Calculated properties

r2SCAN gives Ta3Ag/HfO2 (remark: a learned potential made the glass; this method failed a lab check: effective work function on HfO₂) an effective work function of 3.732 eV.
r²SCAN+rVV10 with HSE06 band edges predicts that P-43n Ag3PO4(110) on Imma Zn2SnO4(010) [spinel (110)] has a valence offset (film less substrate) of 0.51 eV and a conduction offset (film less substrate) of -0.54 eV.